Computed values

Crystal & Symmetry & System & Method & Remark & Result \\
\hline
Au2AlGaS4 & I-4 & - & WC & - & hole mass (harmonic mean over directions) 0.273 m_e \\
In2Al4N3P3 & Cm & - & r2SCAN & - & hole mass (harmonic mean over directions) 0.519 m_e; highest zone-centre vibration of the computed cell 729.1 cm⁻¹ \\
Ca5OSe4 & I-4m2 & - & optB86b-vdW & doubtful & hole mass (harmonic mean over directions) 2.924 m_e \\
Fr2KYCl6 & Fm-3m & - & LDA+SOC & doubtful & hole mass (harmonic mean over directions) 2.182 m_e \\
GePtO4 & I41md & - & vdW-DF-C09 & - & hole mass (harmonic mean over directions) 1.772 m_e \\
MgAs2O6 & P-31m & - & LDA & doubtful & hole mass (harmonic mean over directions) 2.945 m_e \\
Li2PbS3 & Imm2 & - & LDA & - & hole mass (harmonic mean over directions) 0.415 m_e \\
SrS3 & Pc & - & mTASK & - & hole mass (harmonic mean over directions) 0.995 m_e \\
Be2Cd2SeTe3 & Fmm2 & - & r2SCAN & - & hole mass (harmonic mean over directions) 0.292 m_e; shear modulus (Hill average) 23.74 GPa; Young's modulus (Hill average) 61.84 GPa; Poisson's ratio (Hill average) 0.302; longitudinal speed of sound in a polycrystal 3.929 km/s \\
CaAg2SiSe4 & I222 & - & r2SCAN & - & hole mass (harmonic mean over directions) 0.334 m_e \\
Sr3ZnO4 & I-42m & - & TASK & - & hole mass (harmonic mean over directions) 3.668 m_e \\
PbZn4SSe4 & I-4m2 & - & LDA & - & hole mass (harmonic mean over directions) 0.779 m_e \\
SrPtWO6 & P312 & - & r2SCAN & - & hole mass (harmonic mean over directions) 1.574 m_e \\
Mg2CdHgTe4 & I-4 & - & GLLB-SC & - & hole mass (harmonic mean over directions) 0.330 m_e \\
Li4NCl & R-3m & -1% equibiaxial strain in (0001) & GLLB-SC & doubtful & hole mass (harmonic mean over directions) 1.379 m_e \\
Pb6S5Te & C2/m & - & r2SCAN+rVV10 & doubtful & hole mass (harmonic mean over directions) 0.137 m_e \\